Simulation summary

Crystal & Space group & System & Method & Remark & Result \\
\hline
the gas-phase dissociation Zr(NH2)3(NMe2) → Zr(NH2)2(NMe2) + NH2 & - & - & ωB97M-V//ωB97X-D3(BJ) & not checked against measurements & BDE at 0 K 4.26 eV \\
amorphous SiO$_{2}$ with 4.1 OH/nm² & - & MoO2Cl2 adsorbed on a full inhibitor layer of pivalic acid (bound by tBuCOOH + OH* → C5H9O2* + H2O; 2.8 per nm²), less one molecule per cell,, 1.45 nm² cell, gas at 10 Pa & transition-state theory on rev-vdW-DF2//r²SCAN+rVV10 & not checked against measurements; one patch of a glass that a learned potential made; the slab has a lower form; with estimated vibrations & log₁₀ of the equilibrium fractional surface coverage of the undissociated molecule at 400 °C, reactions excluded -10.7 \\
amorphous In-Zn oxide (In:Zn = 1:3) & - & Zn atom (bonded to 4 O; 3.90 Å from the defect) (the lower in coupling of 2 such) at an O vacancy holding one H (charge -1; as H on metal; the missing O was bonded to 1 In and 3 Zn; nearest metals Zn at 1.5 Å, Zn at 2.0 Å, Zn at 2.1 Å, In at 2.1 Å and In at 3.5 Å) & HSE06 on r²SCAN geometries & such values missed their lab check; a learned potential made the glass; it may ionize in a larger cell; metals trap two of the electrons, and in HSE06 such forms are almost never as stable as charge +1; the sign means little, as η is near 1 & ⁶⁷Zn C_Q -19.7 MHz \\
gaseous W(CO)5(NH3) & - & name: amminepentacarbonyltungsten & ωB97M-V//ωB97X-D3(BJ) & - & r$_{rms}$ (added-electron orbital, anion at its optimized geometry) 2.9 angstrom \\
ordered Sc$_{0.125}$Al$_{0.875}$N & Cm, no. 8 & nitrogen-site carbon (C$_\text{N}$), an ordered alloy, on the 4b site with 3 Al + 1 Sc neighbours at a mean 1.91 Å & DFT (r2SCAN) & - & nearest-neighbour distance d$_{NN}$ of C (neighbour: N), charge +5 1.34 angstrom; C off-site displacement, q = +5 1.65 angstrom; nearest-neighbour distance d$_{NN}$ of C (neighbour: N), charge +4 1.45 angstrom; C off-site displacement, q = +4 1.56 angstrom; nearest-neighbour distance d$_{NN}$ of C (neighbour: N), charge +3 1.54 angstrom; C off-site displacement, q = +3 1.51 angstrom \\
amorphous form of InGaZnO$_{4}$ & - & O atom (bonded to 1 In and 2 Ga; 3.46 Å from the defect) at an O vacancy holding one H (charge -1; as H on metal; the missing O was bonded to 2 In and 1 Ga; nearest metals Ga at 2.1 Å, Ga at 2.3 Å, In at 2.6 Å, In at 2.8 Å and In at 3.5 Å) & DFT (r2SCAN) & such values missed their lab check; a learned potential made the glass; it may ionize in a larger cell; metals trap two of the electrons, and in HSE06 such forms are almost never as stable as charge +1 & ¹⁷O quadrupolar coupling constant C_Q 4.61 MHz; EFG asymmetry parameter η 0.40 \\
reaction H2* → 2 H* on Al/Ni-terminated NiAl(110) precovered with 7.5 Al(CH3) per nm² & - & 0.94 nm² cell & r²SCAN+rVV10//rev-vdW-DF2 & not checked against measurements & Δ$_{r}$E for separately adsorbed species -0.34 eV \\
TiAl3 & I4/mmm & Cl trapped at a vacancy of Al, the lowest of the inequivalent Al sites, Cl next to 4 Ti and 8 Al, including the vacancy's formation, Cl taken from Cl2 gas, removed Al referred to the pure element & PBEsol on rescaled r²SCAN geometries & not checked against measurements & E$_{sol}$ (no ZPE) 0.96 eV; E$_{sol}$ incl. r2SCAN ZPE 0.98 eV \\